Computed values

At the PBEsol level, In5As2Sb3 (Imm2) (-3% biaxial strain in the (001) plane) shows a strain energy per atom of 12.15 meV atom⁻¹ and a mean in-plane normal stress in the tension-positive convention of -2.099 GPa.
At the Tersoff (force field) level, gallium nitride (+3% biaxial strain in the (11-20) plane, other dimensions held) shows a strain energy per atom of 28.87 meV atom⁻¹ and a mean in-plane normal stress in the tension-positive convention of 12.69 GPa.
At the PET-OMat-S (machine-learned potential) level, Ba2Zn2SiPb (P-6m2) (+1.5% shear strain between [1-100] and [11-20]) shows a strain energy per atom of 0.435 meV atom⁻¹ and a tangential stress of 0.312 GPa.
At the PET-OMAD-S (machine-learned potential) level, wurtzite boron phosphide (-3% biaxial strain in the (0001) plane) shows a strain energy per atom of 29.03 meV atom⁻¹ and a mean in-plane normal stress in the tension-positive convention of -14.03 GPa.